Relaxed structures from a DFT study of these cases:
- Sb in place of one Ti atom 0.2 Å below the Si/Ti-terminated Ti5Si3(0001) surface
- Sb in place of one Ti atom 1.1 Å below the Si/Ti-terminated Ti5Si3(0001) surface
- Sb in place of one Ti atom 3.8 Å below the Si/Ti-terminated Ti5Si3(0001) surface
- Sb in place of one Ti atom 5.1 Å below the Si/Ti-terminated Ti5Si3(0001) surface

They can include metastable forms, forms that only their symmetry keeps from distorting, and reference structures, such as a clean host or a free molecule. Many lattices were held, and may come from another functional. Learned potentials proposed many of the starting structures, and made any amorphous part.

A slab (1 Sb, 18 Si and 27 Ti atoms), relaxed in rev-vdW-DF2 with the first 16 atoms held:
46
Lattice="7.4436 0 0 -3.7218 6.4463 0 0 0 26.3" pbc="T T F"
Si 2.915 0 5.5
Ti 5.585 0 5.5
Ti 0.929 1.609 5.5
Si -1.458 2.524 5.5
Si 2.264 3.922 5.5
Ti -2.793 4.837 5.5
Ti 3.722 2.149 6.776
Ti 0 4.298 6.776
Ti 1.858 0 8.052
Si 4.529 0 8.052
Ti -0.929 1.609 8.052
Si 1.458 2.524 8.052
Si -2.264 3.922 8.052
Ti 2.793 4.837 8.052
Ti 3.722 2.149 9.328
Ti 0 4.298 9.328
Si 2.928 0 10.623
Ti 0.927 1.597 10.611
Si -1.46 2.529 10.595
Si 2.26 3.916 10.598
Ti -2.797 4.849 10.618
Ti 1.88 6.444 10.581
Ti 3.725 2.164 11.879
Ti -0.004 4.28 11.881
Ti -0.916 1.599 13.134
Ti 2.809 4.848 13.136
Si 0.808 6.443 13.085
Si 1.476 2.535 13.179
Si -2.257 3.911 13.194
Ti -1.86 6.443 13.194
Ti 3.735 2.098 14.461
Ti 0 4.324 14.455
Ti 1.878 6.425 15.547
Si 2.261 3.864 15.612
Ti 0.956 1.587 15.677
Si 5.996 2.507 15.667
Ti -2.772 4.835 15.753
Si -0.743 6.424 15.836
Ti 0.054 4.135 17.133
Ti 3.719 2.219 17.179
Si 2.8 5.089 17.813
Ti 6.598 1.304 17.95
Ti -1.97 6.318 18.13
Si 0.691 6.389 18.05
Si 1.417 2.301 18.274
Sb -2.128 3.716 18.886

A slab (1 Sb, 18 Si and 27 Ti atoms), relaxed in rev-vdW-DF2 with the first 16 atoms held:
46
Lattice="7.4436 0 0 -3.7218 6.4463 0 0 0 26.3" pbc="T T F"
Si 2.915 0 5.5
Ti 5.585 0 5.5
Ti 0.929 1.609 5.5
Si -1.458 2.524 5.5
Si 2.264 3.922 5.5
Ti -2.793 4.837 5.5
Ti 3.722 2.149 6.776
Ti 0 4.298 6.776
Ti 1.858 0 8.052
Si 4.529 0 8.052
Ti -0.929 1.609 8.052
Si 1.458 2.524 8.052
Si -2.264 3.922 8.052
Ti 2.793 4.837 8.052
Ti 3.722 2.149 9.328
Ti 0 4.298 9.328
Ti 5.603 0.007 10.597
Ti 0.926 1.591 10.597
Si -1.449 2.544 10.603
Si 2.243 3.919 10.603
Ti 4.636 4.849 10.597
Si -0.794 6.43 10.604
Ti 3.722 2.149 11.836
Ti 0 4.298 11.938
Si 4.557 0.095 13.074
Si 1.525 2.453 13.075
Si 5.083 3.899 13.075
Ti -0.912 1.613 13.184
Ti 2.78 4.85 13.184
Ti -1.869 6.43 13.184
Ti 3.722 2.149 14.453
Sb -0.002 4.299 14.53
Ti 0.888 1.576 15.733
Ti -2.803 4.89 15.734
Ti 1.912 6.428 15.732
Si 2.941 0.134 15.831
Si 5.857 2.481 15.83
Si 2.366 3.833 15.831
Ti -0.001 4.298 17.2
Ti 3.722 2.15 17.298
Ti 1.85 0.009 18.123
Ti 6.513 1.595 18.12
Ti 2.805 4.841 18.121
Si 1.429 2.515 18.351
Si -2.259 3.952 18.353
Si 0.83 6.427 18.351

A slab (1 Sb, 18 Si and 27 Ti atoms), relaxed in rev-vdW-DF2 with the first 16 atoms held:
46
Lattice="7.4436 0 0 -3.7218 6.4463 0 0 0 26.3" pbc="T T F"
Si 2.915 0 5.5
Ti 5.585 0 5.5
Ti 0.929 1.609 5.5
Si -1.458 2.524 5.5
Si 2.264 3.922 5.5
Ti -2.793 4.837 5.5
Ti 3.722 2.149 6.776
Ti 0 4.298 6.776
Ti 1.858 0 8.052
Si 4.529 0 8.052
Ti -0.929 1.609 8.052
Si 1.458 2.524 8.052
Si -2.264 3.922 8.052
Ti 2.793 4.837 8.052
Ti 3.722 2.149 9.328
Ti 0 4.298 9.328
Si 2.964 0 10.458
Ti 5.559 0 10.589
Ti 0.939 1.614 10.585
Si -1.456 2.521 10.624
Si 2.265 3.925 10.627
Ti -2.783 4.832 10.587
Ti 3.72 2.114 11.881
Ti -0.006 4.332 11.881
Si 0.969 6.445 13.112
Ti -0.829 1.58 13.165
Si 1.486 2.74 13.248
Ti 2.893 4.863 13.168
Sb -2.002 6.445 13.171
Si 5.208 3.703 13.258
Ti 3.699 2.003 14.484
Ti -0.019 4.435 14.485
Si -1.452 2.545 15.663
Si 2.268 3.892 15.668
Ti 1.881 6.441 15.655
Ti 0.941 1.587 15.791
Ti -2.781 4.85 15.798
Si -0.688 6.442 16.044
Ti 3.748 2.241 17.189
Ti 0.019 4.196 17.189
Ti -0.892 1.584 18.063
Ti 2.827 4.849 18.068
Si 0.809 6.441 18.191
Ti -1.848 6.44 18.27
Si 1.471 2.488 18.386
Si -2.252 3.948 18.395
